Simulation summary

1. N DB with two Si back bonds near the Si3N4/Al0.25Ga0.75N interfaces on the polar faces, interface 2 between Al0.25Ga0.75N (N face, (000-1)) and amorphous Si3N4, 4.6 Å into the Si3N4: hybrid DFT (HSE06) (remark: one site in one model; the defect moves or rebonds away from this site; this method missed its lab check) +1/0 CTL relative to the Al0.25Ga0.75N VBM 1.10 eV
2. Ga-site vacancy close to the interface of SiO2 on the polar Al0.25Ga0.75N faces, 3.9 Å into the Al0.25Ga0.75N from interface 2 (N-face (000-1) Al0.25Ga0.75N against SiO2), site bonded to 4 N: HISS (remark: one site in one model; the defect moves or rebonds away from this site; the same calculation in HSE06 missed its lab check) +2/0 CTL relative to the Al0.25Ga0.75N VBM 1.63 eV
3. N vacancy with added O near the Al2O3/Al0.25Ga0.75N(0001) interface, interface 1 (Al2O3 on Ga-polar Al0.25Ga0.75N(0001)), 1.5 Å into the Al0.25Ga0.75N: HISS (remark: one site in one model; the same calculation in HSE06 missed its lab check) +1/-1 CTL relative to the Al0.25Ga0.75N VBM 4.38 eV